Computed values

Formula & Symmetry & System & Functional & Remark & Result \\
\hline
ordered Cs1.5Rb0.5KBi & P3m1 & - & HSE06 & - & ΔHf -0.4 eV/atom \\
VSn2S4Se2 & C2/m & - & HSE06 & - & density of states N(E) averaged over approximately EF ± 0.2 eV 0.242 states/eV per atom; spin polarisation of the electronic states near the Fermi level 63.73 %; largest single-site spin moment (m_max) 1.722 μ_B \\
CoGaAl & P42/mmc & +3% uniaxial strain along [001] & LDA (VWN) & - & density of states N(E) averaged over approximately EF ± 0.2 eV 0.536 states/eV per atom \\
MnIrCuZn & F-43m & - & LDA & not the ground state & calculated Eg 0.0 eV \\